Simulation summary

With DFT-PBEsol, we obtain for O substituting for F in PdF2-type MgF₂ (1 in 16) a cell spin magnetic moment of 0.998 μ_B and a maximum site-projected spin moment of 0.698 μ_B.
With vdW-DF-cx, we obtain for neutral antisite W on the Se sublattice (site 2 of 4) in WSSe (P3m1) (36-atom cell) (remark: doubtful: the moment doesn't fit the electron count, so bands are partly filled on this k-mesh) a cell spin magnetic moment of 0.980 μ_B and a maximum site-projected spin moment of 0.535 μ_B.